Relaxed structures from a DFT study of these cases:
- bis(ethylcyclopentadienyl)ruthenium adsorbed on a full inhibitor layer of trimethoxy(propyl)silane (bound by Si(nPr)(OMe)3 → SiC6H15O3* + ½ H2; 1.4 per nm²) on bare Co(0001)
- the reaction Ru(EtCp)2 → C14H17Ru* + H* (by C-H scission; Ru(EtCp)2 = bis(ethylcyclopentadienyl)ruthenium) at a full inhibitor layer of trimethoxy(propyl)silane (bound by Si(nPr)(OMe)3 → SiC6H15O3* + ½ H2; 1.4 per nm²) on bare Co(0001)
- the reaction Ru(EtCp)2 → Ru(EtCp)* + EtCp* (Ru(EtCp)2 = bis(ethylcyclopentadienyl)ruthenium) at a full inhibitor layer of trimethoxy(propyl)silane (bound by Si(nPr)(OMe)3 → SiC6H15O3* + ½ H2; 1.4 per nm²) on bare Co(0001)
- bis(ethylcyclopentadienyl)ruthenium adsorbed on a full inhibitor layer of trimethoxy(propyl)silane (bound by Si(nPr)(OMe)3 → SiC6H15O3* + ½ H2; 1.4 per nm²), less one molecule per cell, on bare Co(0001)
- the reaction Ru(EtCp)2 → C14H17Ru* + H* (by C-H scission; Ru(EtCp)2 = bis(ethylcyclopentadienyl)ruthenium) at a full inhibitor layer of trimethoxy(propyl)silane (bound by Si(nPr)(OMe)3 → SiC6H15O3* + ½ H2; 1.4 per nm²), less one molecule per cell, on bare Co(0001)
- the reaction Ru(EtCp)2 → Ru(EtCp)* + EtCp* (Ru(EtCp)2 = bis(ethylcyclopentadienyl)ruthenium) at a full inhibitor layer of trimethoxy(propyl)silane (bound by Si(nPr)(OMe)3 → SiC6H15O3* + ½ H2; 1.4 per nm²), less one molecule per cell, on bare Co(0001)

They can include metastable forms and reference structures, such as a clean host or a free molecule. Learned potentials proposed many of the starting structures, and made any amorphous part.

A slab (C26Co112H48O6RuSi2, net moment 199.3 μB), relaxed in r2SCAN+rVV10 with the first 56 atoms held:
195
Lattice="13.0347 0 0 -6.5174 11.2884 0 0 0 27.5" pbc="T T F"
Co 3.724 0.537 6
Co 10.242 0.537 6
Co -0.466 1.344 6
Co 6.052 1.344 6
Co 1.862 2.15 6
Co 8.38 2.15 6
Co 4.19 2.957 6
Co 10.707 2.957 6
Co 0 3.763 6
Co 6.517 3.763 6
Co 2.328 4.569 6
Co 8.845 4.569 6
Co -1.862 5.375 6
Co 4.655 5.375 6
Co 0.465 6.182 6
Co 6.983 6.182 6
Co -3.724 6.988 6
Co 2.793 6.988 6
Co -1.397 7.794 6
Co 5.121 7.794 6
Co 0.931 8.601 6
Co 7.448 8.601 6
Co -3.259 9.407 6
Co 3.259 9.407 6
Co -0.931 10.213 6
Co 5.586 10.213 6
Co -5.121 11.02 6
Co 1.397 11.02 6
Co 5.121 0.269 8.001
Co 11.638 0.269 8.001
Co 0.931 1.075 8.001
Co 7.448 1.075 8.001
Co 3.259 1.881 8.001
Co 9.776 1.881 8.001
Co -0.931 2.688 8.001
Co 5.586 2.688 8.001
Co 1.397 3.494 8.001
Co 7.914 3.494 8.001
Co 3.724 4.3 8.001
Co 10.242 4.3 8.001
Co -0.465 5.107 8.001
Co 6.052 5.107 8.001
Co 1.862 5.913 8.001
Co 8.38 5.913 8.001
Co -2.328 6.719 8.001
Co 4.19 6.719 8.001
Co 0 7.526 8.001
Co 6.517 7.526 8.001
Co -4.19 8.332 8.001
Co 2.328 8.332 8.001
Co -1.862 9.138 8.001
Co 4.655 9.138 8.001
Co 0.466 9.945 8.001
Co 6.983 9.945 8.001
Co -3.724 10.751 8.001
Co 2.793 10.751 8.001
Co 6.052 1.34 10.045
Co -0.459 1.36 10.034
Co 1.87 2.159 10.046
Co 4.183 2.974 10.038
Co 0.008 3.774 10.034
Co 0.48 6.18 10.032
Co 7.008 6.188 10.041
Co 7.458 8.611 10.037
Co -3.251 9.418 10.042
Co -5.116 11.032 10.041
Co 1.406 11.011 10.046
Co 3.735 0.543 10.054
Co 10.242 0.56 10.055
Co 8.392 2.156 10.087
Co 10.695 2.982 10.093
Co 6.541 3.765 10.051
Co 2.326 4.574 10.076
Co 8.856 4.56 10.135
Co -1.877 5.383 10.105
Co 4.648 5.384 10.078
Co -3.704 6.995 10.076
Co 2.821 6.99 10.083
Co -1.394 7.787 10.063
Co 5.116 7.801 10.095
Co 0.952 8.602 10.053
Co 3.282 9.4 10.079
Co -0.918 10.217 10.063
Co 5.582 10.207 10.059
Co 11.678 0.287 11.926
Co 7.425 1.046 11.946
Co 5.553 2.697 11.919
Co -0.447 5.105 11.939
Co 6.062 5.109 11.932
Co 0.03 7.527 11.942
Co 6.552 7.536 11.946
Co 2.785 10.738 11.945
Co 5.109 0.284 12
Co 0.936 1.085 11.971
Co 3.234 1.863 11.953
Co -0.91 2.713 11.962
Co 1.373 3.462 12.039
Co 7.868 3.463 12.05
Co 3.717 4.278 12.036
Co 1.853 5.936 12.038
Co 8.389 5.967 12.014
Co 2.337 8.316 12.049
Co -4.188 8.386 11.961
Co -1.853 9.162 11.954
Co 0.477 9.924 11.988
Co 7.014 9.961 11.952
Co -3.728 10.757 11.966
Co 9.798 1.842 12.052
Co 4.229 6.695 12.063
Co -2.312 6.757 12.121
Co 4.69 9.184 12.08
Co 10.295 4.308 12.25
C 2.15 4.554 13.414
C -3.262 5.665 13.514
H 3.22 4.335 13.773
H 8.692 5.775 13.843
H -1.828 7.241 13.997
Si 3.309 8.176 14.08
O 9.843 1.701 14.248
O 7.951 3.422 14.22
Si 9.641 3.394 14.159
H 11.313 0.261 14.283
O 4.572 9.307 14.282
H 7.047 1.536 14.406
H 0.325 5.045 14.43
O 4.146 6.742 14.361
H 6.631 4.979 14.508
C -2.42 6.43 14.523
H -3.882 9.959 14.644
C 6.367 0.733 14.661
H 4.358 1.736 14.727
C 1.377 4.872 14.686
H 6.235 8.136 14.735
H 2.06 1.031 14.847
C 11.025 1.156 14.839
H 11.855 1.871 14.823
H 6.456 9.893 14.814
C 4.948 0.839 14.852
H -1.652 5.778 14.94
H 1.222 10.267 14.888
C 5.76 9.078 15.032
C 0.228 10.678 14.956
C 7.105 4.172 15.078
H 1.737 5.82 15.104
H -4.029 7.707 15.193
C -0.948 9.959 15.326
C -2.071 10.849 15.275
H 0.969 2.871 15.387
H 4.391 4.991 15.396
O 2.351 8.355 15.423
H 6.334 3.507 15.479
C -3.503 10.506 15.525
C 4.36 6.067 15.585
C -3.253 7.068 15.622
H -0.975 8.912 15.587
C 1.45 3.78 15.748
O 10.161 3.873 15.658
C 2.136 0.433 15.76
H 10.809 0.866 15.872
H 7.677 4.608 15.903
H 1.122 0.141 16.042
H 2.487 3.53 15.993
H 5.312 6.372 16.036
H 5.539 9.059 16.105
H 9.303 6.28 16.209
H 3.549 6.277 16.286
H -2.646 7.671 16.299
H -3.566 9.813 16.368
H 3.249 9.973 16.381
H 2.542 1.068 16.551
C 2.727 9.037 16.608
H 9.058 2.405 16.67
H 0.948 4.1 16.666
Ru 5.878 0.289 16.754
C 9.798 3.194 16.85
H 3.382 8.416 17.231
H 1.819 9.277 17.165
H 10.685 2.747 17.307
H 9.376 3.916 17.556
H 6.962 2.75 17.938
C 6.55 1.788 18.199
H 8.358 0.466 18.304
C 7.288 0.58 18.395
C 5.168 1.5 18.421
H 4.353 2.207 18.353
H -3.581 11.125 18.613
C -0.16 10.842 18.741
C 5.038 0.113 18.755
H -2.665 9.645 18.834
H 0.079 9.812 18.963
C -2.732 10.691 19.149
C -2.982 10.761 20.658
H -3.896 10.231 20.929
H 3.44 0.509 20.986
H -2.152 10.314 21.209

A slab (C26Co112H48O6RuSi2, net moment 199.3 μB), relaxed in r2SCAN+rVV10 with the first 56 atoms held:
195
Lattice="13.0347 0 0 -6.5174 11.2884 0 0 0 27.5" pbc="T T F"
Co 3.724 0.537 6
Co 10.242 0.537 6
Co -0.466 1.344 6
Co 6.052 1.344 6
Co 1.862 2.15 6
Co 8.38 2.15 6
Co 4.19 2.957 6
Co 10.707 2.957 6
Co 0 3.763 6
Co 6.517 3.763 6
Co 2.328 4.569 6
Co 8.845 4.569 6
Co -1.862 5.375 6
Co 4.655 5.375 6
Co 0.465 6.182 6
Co 6.983 6.182 6
Co -3.724 6.988 6
Co 2.793 6.988 6
Co -1.397 7.794 6
Co 5.121 7.794 6
Co 0.931 8.601 6
Co 7.448 8.601 6
Co -3.259 9.407 6
Co 3.259 9.407 6
Co -0.931 10.213 6
Co 5.586 10.213 6
Co -5.121 11.02 6
Co 1.397 11.02 6
Co 5.121 0.269 8.001
Co 11.638 0.269 8.001
Co 0.931 1.075 8.001
Co 7.448 1.075 8.001
Co 3.259 1.881 8.001
Co 9.776 1.881 8.001
Co -0.931 2.688 8.001
Co 5.586 2.688 8.001
Co 1.397 3.494 8.001
Co 7.914 3.494 8.001
Co 3.724 4.3 8.001
Co 10.242 4.3 8.001
Co -0.465 5.107 8.001
Co 6.052 5.107 8.001
Co 1.862 5.913 8.001
Co 8.38 5.913 8.001
Co -2.328 6.719 8.001
Co 4.19 6.719 8.001
Co 0 7.526 8.001
Co 6.517 7.526 8.001
Co -4.19 8.332 8.001
Co 2.328 8.332 8.001
Co -1.862 9.138 8.001
Co 4.655 9.138 8.001
Co 0.466 9.945 8.001
Co 6.983 9.945 8.001
Co -3.724 10.751 8.001
Co 2.793 10.751 8.001
Co 3.727 0.542 10.048
Co 6.052 1.346 10.043
Co 4.189 2.969 10.043
Co 6.528 3.77 10.028
Co 0.474 6.166 10.026
Co -1.398 7.793 10.047
Co -3.26 9.42 10.046
Co 5.589 10.225 10.04
Co 1.403 11.012 10.044
Co 10.246 0.562 10.066
Co -0.467 1.365 10.053
Co 8.393 2.146 10.063
Co 1.868 2.16 10.057
Co 10.689 2.983 10.119
Co 0.005 3.764 10.053
Co 2.328 4.573 10.078
Co 8.869 4.587 10.099
Co -1.879 5.375 10.104
Co 4.649 5.39 10.08
Co 7.008 6.191 10.051
Co -3.716 7.003 10.076
Co 2.81 6.995 10.116
Co 5.118 7.786 10.071
Co 0.956 8.596 10.071
Co 7.448 8.62 10.051
Co 3.267 9.392 10.067
Co -0.925 10.215 10.051
Co -5.125 11.031 10.055
Co 7.433 1.063 11.942
Co 5.589 2.703 11.938
Co 7.921 3.488 11.945
Co -0.471 5.092 11.949
Co 6.089 5.095 11.935
Co 0.004 7.504 11.928
Co 2.815 10.727 11.937
Co 5.108 0.289 11.969
Co 11.665 0.259 11.959
Co 0.924 1.079 11.975
Co 3.247 1.864 11.958
Co -0.935 2.707 12.009
Co 3.749 4.273 12.015
Co 8.386 5.958 12.04
Co 6.546 7.551 11.962
Co -4.19 8.38 11.976
Co -1.86 9.156 11.953
Co 4.693 9.161 12.005
Co 0.451 9.951 11.972
Co 6.983 9.954 11.992
Co -3.736 10.758 11.971
Co 9.763 1.837 12.075
Co 1.394 3.459 12.055
Co 1.838 5.9 12.057
Co -2.309 6.744 12.069
Co 4.232 6.707 12.071
Co 2.309 8.319 12.089
Co 10.242 4.308 12.328
C 2.318 4.555 13.398
C -3.265 5.764 13.497
H 3.444 4.483 13.686
H 8.681 5.753 13.835
Si 4.176 8.483 14.055
O 9.552 1.725 14.182
H -1.698 7.073 14.196
Si 10.202 3.288 14.309
O 4.367 6.812 14.318
O 2.518 8.612 14.327
H 7.166 1.461 14.444
H 0.928 10.081 14.512
H -4.109 10.518 14.533
H 7.457 3.928 14.557
C -2.494 6.431 14.634
H 6.432 6.624 14.576
C 6.376 0.752 14.655
H 0.939 3.617 14.743
C 1.612 4.481 14.748
H 6.405 10.311 14.722
C 0.011 10.619 14.702
H 0.937 5.341 14.839
H 2.872 11.056 14.773
H 2.193 1.647 14.945
H 5.448 5.189 14.917
H 10.994 0.484 15.018
C 5.01 1.056 14.961
H 4.577 2.045 14.976
O -1.358 3.159 15.044
C 5.484 6.277 15.011
H -3.913 8.021 14.974
C -1.255 10.056 15.048
C 9.919 0.671 15.072
H 0.822 7.73 15.066
H -1.47 9.004 15.146
H -1.937 5.677 15.2
C -2.204 11.116 15.21
C 1.823 7.998 15.414
O 4.824 9.154 15.423
C -3.39 7.25 15.549
C -3.669 10.945 15.453
C 7.883 3.854 15.574
O 9.291 3.896 15.568
H 6.875 8.851 15.616
C 6.135 9.658 15.564
H 2.339 7.1 15.748
C 2.125 0.949 15.784
H 3.191 3.53 15.885
C 2.555 4.414 15.943
H 1.065 0.774 15.969
H 7.519 2.925 16.024
H 3.208 5.285 15.977
H 8.899 6.601 16.015
H 9.63 0.936 16.095
H 5.445 6.559 16.069
H 7.506 4.696 16.161
H 1.737 8.711 16.239
H -3.824 10.195 16.235
H -2.823 7.739 16.345
C -1.132 3.019 16.44
H 6.179 10.234 16.491
H -0.1 3.308 16.645
Ru 5.929 0.044 16.679
H 2.556 1.425 16.669
H 11.767 1.98 16.756
H 2.002 4.362 16.885
H 5.359 3.42 17.001
H -1.809 3.653 17.017
H 1.909 10.581 18.018
H 7.724 1.886 18.115
C 5.346 3.6 18.077
C 0.918 10.961 18.218
C 7.06 1.049 18.267
H 4.698 4.456 18.274
H 6.358 3.87 18.383
H -0.288 9.1 18.534
C -0.244 10.177 18.491
C 5.662 1.13 18.569
H 3.813 2.161 18.552
C -1.334 11.075 18.705
C 4.854 2.365 18.818
H -2.35 10.796 18.943
H 4.855 2.566 19.897

A slab (C12Co112H30O6Si2, net moment 199.2 μB), relaxed in r2SCAN+rVV10 with the first 56 atoms held:
162
Lattice="13.0347 0 0 -6.5174 11.2884 0 0 0 25" pbc="T T F"
Co 3.724 0.537 6
Co 10.242 0.537 6
Co -0.466 1.344 6
Co 6.052 1.344 6
Co 1.862 2.15 6
Co 8.38 2.15 6
Co 4.19 2.957 6
Co 10.707 2.957 6
Co 0 3.763 6
Co 6.517 3.763 6
Co 2.328 4.569 6
Co 8.845 4.569 6
Co -1.862 5.375 6
Co 4.655 5.375 6
Co 0.465 6.182 6
Co 6.983 6.182 6
Co -3.724 6.988 6
Co 2.793 6.988 6
Co -1.397 7.794 6
Co 5.121 7.794 6
Co 0.931 8.601 6
Co 7.448 8.601 6
Co -3.259 9.407 6
Co 3.259 9.407 6
Co -0.931 10.213 6
Co 5.586 10.213 6
Co -5.121 11.02 6
Co 1.397 11.02 6
Co 5.121 0.269 8.001
Co 11.638 0.269 8.001
Co 0.931 1.075 8.001
Co 7.448 1.075 8.001
Co 3.259 1.881 8.001
Co 9.776 1.881 8.001
Co -0.931 2.688 8.001
Co 5.586 2.688 8.001
Co 1.397 3.494 8.001
Co 7.914 3.494 8.001
Co 3.724 4.3 8.001
Co 10.242 4.3 8.001
Co -0.465 5.107 8.001
Co 6.052 5.107 8.001
Co 1.862 5.913 8.001
Co 8.38 5.913 8.001
Co -2.328 6.719 8.001
Co 4.19 6.719 8.001
Co 0 7.526 8.001
Co 6.517 7.526 8.001
Co -4.19 8.332 8.001
Co 2.328 8.332 8.001
Co -1.862 9.138 8.001
Co 4.655 9.138 8.001
Co 0.466 9.945 8.001
Co 6.983 9.945 8.001
Co -3.724 10.751 8.001
Co 2.793 10.751 8.001
Co 4.193 2.962 10.046
Co 0.002 3.767 10.047
Co 6.523 3.768 10.034
Co 0.477 6.168 10.035
Co 7.003 6.191 10.049
Co -3.259 9.423 10.049
Co -0.926 10.215 10.043
Co 5.592 10.228 10.036
Co 1.403 11.016 10.042
Co 3.73 0.544 10.057
Co 10.246 0.562 10.068
Co 6.055 1.346 10.051
Co -0.465 1.366 10.054
Co 8.393 2.149 10.067
Co 1.874 2.157 10.056
Co 10.689 2.984 10.116
Co 2.328 4.576 10.071
Co 8.863 4.585 10.097
Co -1.88 5.381 10.11
Co 4.649 5.393 10.077
Co -3.714 7.004 10.079
Co 2.808 6.997 10.117
Co -1.4 7.792 10.055
Co 5.117 7.785 10.067
Co 0.953 8.594 10.058
Co 7.449 8.62 10.051
Co 3.265 9.396 10.07
Co -5.12 11.032 10.059
Co 7.909 3.479 11.947
Co 6.081 5.094 11.938
Co 0.015 7.517 11.93
Co 2.809 10.733 11.949
Co 5.12 0.28 11.984
Co 11.666 0.259 11.957
Co 0.931 1.081 11.976
Co 7.434 1.054 11.958
Co 3.258 1.858 11.975
Co -0.933 2.712 12.003
Co 5.591 2.685 11.963
Co 1.398 3.458 12.029
Co 3.756 4.27 11.995
Co -0.463 5.093 11.955
Co 8.375 5.963 12.03
Co 6.541 7.551 11.964
Co -4.189 8.388 11.976
Co -1.854 9.171 11.959
Co 4.701 9.161 11.991
Co 0.45 9.958 11.955
Co 6.991 9.959 11.991
Co -3.722 10.762 11.987
Co 9.765 1.842 12.074
Co 1.837 5.891 12.073
Co 4.221 6.714 12.078
Co -2.301 6.758 12.09
Co 2.301 8.34 12.076
Co 10.228 4.317 12.299
C 2.33 4.505 13.39
C -3.294 5.756 13.483
H 3.479 4.445 13.637
H 8.664 5.76 13.848
H -1.677 7.101 14.012
Si 4.149 8.502 14.041
O 9.613 1.747 14.161
O 2.491 8.742 14.225
Si 10.15 3.346 14.299
O 4.239 6.828 14.316
H 7.3 3.991 14.522
C -2.487 6.509 14.527
H 6.261 6.453 14.685
H 6.481 10.177 14.698
C 1.779 4.351 14.794
H 0.698 4.511 14.791
H -3.868 8.156 14.754
H 2.856 11.119 14.844
H 11.041 0.447 14.924
H 1.538 2.2 14.878
H 1.5 7.116 15.048
C 9.988 0.705 15.062
O -1.421 3.34 15.055
H 5.123 5.147 15.069
H -1.911 5.804 15.137
C 5.266 6.23 15.096
C 1.648 8.182 15.233
H 0.684 8.692 15.174
H 3.169 2.745 15.267
C 2.107 2.98 15.391
H 2.234 5.13 15.424
C -3.321 7.446 15.384
O 4.805 9.157 15.406
C 7.75 3.67 15.477
O 9.143 3.902 15.505
H 7.516 2.608 15.607
C 6.132 9.618 15.578
H 6.821 8.785 15.749
H 8.991 6.869 15.967
H 9.817 1.027 16.093
H 5.21 6.586 16.128
H -2.697 8.019 16.073
H 2.089 8.336 16.221
H 7.29 4.243 16.286
C -1.195 3.149 16.447
H 6.152 10.277 16.448
H 1.87 2.948 16.457
H -0.751 2.164 16.614
H -0.492 3.909 16.795
H 10.914 3.236 17.019

A slab (C26Co112H48O6RuSi2, net moment 199.3 μB), relaxed in r2SCAN+rVV10 with the first 56 atoms held:
195
Lattice="13.0347 0 0 -6.5174 11.2884 0 0 0 27.5" pbc="T T F"
Co 3.724 0.537 6
Co 10.242 0.537 6
Co -0.466 1.344 6
Co 6.052 1.344 6
Co 1.862 2.15 6
Co 8.38 2.15 6
Co 4.19 2.957 6
Co 10.707 2.957 6
Co 0 3.763 6
Co 6.517 3.763 6
Co 2.328 4.569 6
Co 8.845 4.569 6
Co -1.862 5.375 6
Co 4.655 5.375 6
Co 0.465 6.182 6
Co 6.983 6.182 6
Co -3.724 6.988 6
Co 2.793 6.988 6
Co -1.397 7.794 6
Co 5.121 7.794 6
Co 0.931 8.601 6
Co 7.448 8.601 6
Co -3.259 9.407 6
Co 3.259 9.407 6
Co -0.931 10.213 6
Co 5.586 10.213 6
Co -5.121 11.02 6
Co 1.397 11.02 6
Co 5.121 0.269 8.001
Co 11.638 0.269 8.001
Co 0.931 1.075 8.001
Co 7.448 1.075 8.001
Co 3.259 1.881 8.001
Co 9.776 1.881 8.001
Co -0.931 2.688 8.001
Co 5.586 2.688 8.001
Co 1.397 3.494 8.001
Co 7.914 3.494 8.001
Co 3.724 4.3 8.001
Co 10.242 4.3 8.001
Co -0.465 5.107 8.001
Co 6.052 5.107 8.001
Co 1.862 5.913 8.001
Co 8.38 5.913 8.001
Co -2.328 6.719 8.001
Co 4.19 6.719 8.001
Co 0 7.526 8.001
Co 6.517 7.526 8.001
Co -4.19 8.332 8.001
Co 2.328 8.332 8.001
Co -1.862 9.138 8.001
Co 4.655 9.138 8.001
Co 0.466 9.945 8.001
Co 6.983 9.945 8.001
Co -3.724 10.751 8.001
Co 2.793 10.751 8.001
Co 3.725 0.551 10.041
Co 10.248 0.56 10.03
Co -0.457 1.361 10.029
Co -1.389 7.785 10.043
Co 5.121 7.778 10.049
Co -3.255 9.412 10.042
Co 3.254 9.396 10.039
Co -0.938 10.216 10.04
Co 5.601 10.216 10.033
Co 1.387 11.027 10.026
Co 6.048 1.351 10.05
Co 1.867 2.179 10.073
Co 8.388 2.162 10.073
Co 4.19 2.977 10.057
Co 10.696 2.981 10.086
Co 0.024 3.763 10.067
Co 6.533 3.763 10.053
Co 2.324 4.587 10.117
Co 8.864 4.571 10.137
Co -1.87 5.365 10.088
Co 4.653 5.389 10.075
Co 0.497 6.18 10.058
Co 7.017 6.178 10.052
Co -3.713 6.993 10.082
Co 2.797 6.99 10.139
Co 0.942 8.601 10.06
Co 7.456 8.62 10.052
Co -5.118 11.027 10.056
Co 11.66 0.275 11.914
Co -0.469 5.114 11.938
Co 6.072 5.093 11.945
Co 6.552 7.529 11.93
Co 4.669 9.16 11.915
Co 0.432 9.965 11.943
Co 2.79 10.759 11.888
Co 5.114 0.276 11.973
Co 0.934 1.071 11.951
Co 7.419 1.06 11.956
Co 9.765 1.83 12.032
Co 3.268 1.856 11.969
Co -0.954 2.702 11.965
Co 5.575 2.686 11.968
Co 7.884 3.477 12.026
Co 3.727 4.269 12.023
Co -0.016 7.518 11.955
Co -4.169 8.376 11.972
Co 2.311 8.4 12.048
Co -1.855 9.136 11.954
Co 6.989 9.949 12.004
Co -3.708 10.761 11.961
Co 1.393 3.471 12.135
Co 8.392 5.954 12.06
Co -2.32 6.706 12.063
Co 4.257 6.735 12.059
Co 1.828 5.97 12.233
Co 10.249 4.29 12.287
C -3.213 5.718 13.535
C 2.27 4.641 13.552
H 8.708 5.804 13.811
H 0.721 3.118 13.888
H 3.303 4.466 13.954
Si 9.737 3.125 14.144
O 9.468 1.431 14.175
O 4.199 6.832 14.249
Si 2.511 6.87 14.167
O 2.327 8.571 14.232
H 1.01 10.145 14.344
H 3.585 10.787 14.429
C 1.272 3.942 14.459
H 5.849 5.662 14.621
H -2.107 7.2 14.638
H 5.647 9.937 14.566
H 3.677 0.9 14.657
O 8.227 3.61 14.682
H 0.461 4.623 14.723
H 7.24 7.778 14.691
H 11.33 0.738 14.8
C -2.475 6.175 14.801
H 0.303 8.569 14.77
C 7.55 8.801 14.844
C 6.708 9.955 14.761
H -1.46 10.166 14.815
C 10.267 0.486 14.871
H -1.575 5.569 14.916
C 1.201 9.19 14.85
H 0.66 0.846 15.023
H 6.3 3.003 15.017
C -5.517 11.108 15.033
C 5.011 6.109 15.168
C -4.166 9.25 15.157
O 10.918 3.296 15.293
H -3.297 8.629 15.278
C -4.173 10.672 15.279
H 2.728 2.681 15.414
C 3.547 0.24 15.529
H 7.528 1.804 15.459
C 7.294 2.872 15.455
C 1.885 3.31 15.695
H 4.445 5.311 15.658
O 1.948 6.432 15.665
C -1.684 10.742 15.719
H 5.673 0.131 15.891
H 9.975 0.455 15.927
H 5.402 6.796 15.926
H 1.418 9.385 15.905
H 8.861 6.786 16.032
C -3.306 6.125 16.082
H 1.163 2.698 16.241
H 9.357 5.118 16.264
H 3.366 0.89 16.39
H 2.241 4.098 16.361
H 7.287 3.251 16.483
H -1.749 10.053 16.564
C 10.84 2.988 16.67
H 3.08 7.882 16.668
Ru -5.534 9.814 16.782
H 11.496 2.142 16.901
H -2.705 6.433 16.941
C 2.379 7.061 16.859
H 9.821 2.732 16.986
H -1.865 3.854 17.251
H 1.514 7.458 17.397
H 2.876 6.324 17.497
H -2.502 8.499 17.925
H 5.47 8.166 18.098
H 5.151 10.846 18.169
C 6.242 8.892 18.305
C 6.072 10.31 18.345
H 8.052 7.621 18.638
C 7.61 8.605 18.599
C -5.697 10.891 18.665
H -2.9 10.891 18.71
H 1.027 0.658 18.77
C -4.738 9.841 18.826
C -2.437 8.8 18.972
H -1.392 9.008 19.206
C -3.308 10.02 19.233
H -2.751 7.95 19.582
H -3.276 10.267 20.301

A slab (C12Co112H30O6Si2, net moment 200.1 μB), relaxed in r2SCAN+rVV10 with the first 56 atoms held:
162
Lattice="13.0347 0 0 -6.5174 11.2884 0 0 0 25" pbc="T T F"
Co 3.724 0.537 6
Co 10.242 0.537 6
Co -0.466 1.344 6
Co 6.052 1.344 6
Co 1.862 2.15 6
Co 8.38 2.15 6
Co 4.19 2.957 6
Co 10.707 2.957 6
Co 0 3.763 6
Co 6.517 3.763 6
Co 2.328 4.569 6
Co 8.845 4.569 6
Co -1.862 5.375 6
Co 4.655 5.375 6
Co 0.465 6.182 6
Co 6.983 6.182 6
Co -3.724 6.988 6
Co 2.793 6.988 6
Co -1.397 7.794 6
Co 5.121 7.794 6
Co 0.931 8.601 6
Co 7.448 8.601 6
Co -3.259 9.407 6
Co 3.259 9.407 6
Co -0.931 10.213 6
Co 5.586 10.213 6
Co -5.121 11.02 6
Co 1.397 11.02 6
Co 5.121 0.269 8.001
Co 11.638 0.269 8.001
Co 0.931 1.075 8.001
Co 7.448 1.075 8.001
Co 3.259 1.881 8.001
Co 9.776 1.881 8.001
Co -0.931 2.688 8.001
Co 5.586 2.688 8.001
Co 1.397 3.494 8.001
Co 7.914 3.494 8.001
Co 3.724 4.3 8.001
Co 10.242 4.3 8.001
Co -0.465 5.107 8.001
Co 6.052 5.107 8.001
Co 1.862 5.913 8.001
Co 8.38 5.913 8.001
Co -2.328 6.719 8.001
Co 4.19 6.719 8.001
Co 0 7.526 8.001
Co 6.517 7.526 8.001
Co -4.19 8.332 8.001
Co 2.328 8.332 8.001
Co -1.862 9.138 8.001
Co 4.655 9.138 8.001
Co 0.466 9.945 8.001
Co 6.983 9.945 8.001
Co -3.724 10.751 8.001
Co 2.793 10.751 8.001
Co 3.73 0.544 10.049
Co 10.244 0.541 10.04
Co 0.488 6.181 10.038
Co 7.007 6.184 10.049
Co -1.395 7.795 10.036
Co 7.455 8.622 10.043
Co -0.93 10.212 10.045
Co 5.59 10.225 10.045
Co -0.47 1.35 10.055
Co 6.055 1.341 10.056
Co 1.865 2.177 10.081
Co 8.376 2.172 10.075
Co 4.196 2.971 10.054
Co 10.718 2.975 10.056
Co 0.025 3.763 10.072
Co 6.54 3.759 10.072
Co 2.334 4.576 10.087
Co 8.848 4.555 10.141
Co -1.874 5.379 10.065
Co 4.652 5.389 10.072
Co -3.723 6.993 10.074
Co 2.809 7 10.126
Co 5.119 7.79 10.059
Co 0.956 8.603 10.067
Co -3.258 9.418 10.052
Co 3.249 9.404 10.074
Co -5.115 11.035 10.054
Co 1.404 11.029 10.052
Co -0.489 5.125 11.929
Co 6.064 5.095 11.941
Co -0.03 7.513 11.927
Co 6.548 7.553 11.936
Co 4.663 9.17 11.948
Co 5.125 0.263 11.982
Co 11.629 0.282 11.985
Co 7.452 1.043 11.983
Co 0.931 1.071 11.965
Co 3.267 1.846 11.965
Co 9.788 1.882 11.979
Co -0.959 2.694 11.974
Co 5.569 2.673 11.961
Co 3.737 4.275 12.015
Co 1.856 5.889 12.041
Co 8.368 5.952 12.048
Co -2.337 6.73 12.046
Co -4.178 8.384 11.986
Co -1.86 9.137 11.969
Co 0.449 9.949 11.952
Co 6.986 9.96 11.976
Co -3.721 10.758 11.985
Co 2.8 10.76 11.975
Co 1.373 3.491 12.122
Co 7.887 3.452 12.132
Co 10.247 4.328 12.143
Co 4.251 6.739 12.057
Co 2.297 8.323 12.098
C -3.29 5.769 13.446
H 8.601 5.831 13.712
C 2.397 4.775 13.77
H 0.836 3.141 13.877
H 3.442 4.352 13.889
Si 9.358 2.189 14.144
O 8.101 3.321 14.313
O 4.336 6.7 14.251
H -0.068 7.615 14.381
O 2.007 7.845 14.391
H 2.779 10.378 14.433
C 1.461 3.818 14.539
Si 2.757 6.376 14.638
H 6.156 7.576 14.576
H -1.613 5.672 14.785
C -2.687 5.88 14.832
H 4.767 8.66 14.819
H 0.549 9.224 14.811
H 2.934 2.294 14.938
H 6.36 2.341 14.907
H -2.494 8.044 14.88
C 0.716 8.153 14.932
O 10.697 2.711 14.979
C 5.138 7.641 14.969
O 8.719 0.975 15.09
H 6.379 4.117 15.069
H 0.684 4.391 15.057
C 6.972 3.206 15.181
C 2.883 11.048 15.302
C 2.203 2.892 15.491
H 9.904 5.095 15.456
C -2.936 7.243 15.481
H 3.955 11.2 15.483
H -4.007 7.449 15.555
H 1.514 2.202 15.984
H 5.14 7.389 16.033
H 0.664 7.88 15.988
H 7.302 3.099 16.217
O 2.594 6.07 16.238
H 2.441 10.552 16.171
H 2.728 3.472 16.253
C 10.864 2.66 16.386
H -2.506 7.277 16.487
H -1.233 2.146 16.615
H -2.116 3.675 16.79
H 10.043 2.129 16.878
H 2.789 8.024 16.965
C 2.686 6.992 17.313
H 3.552 6.742 17.93
H 1.787 6.916 17.927
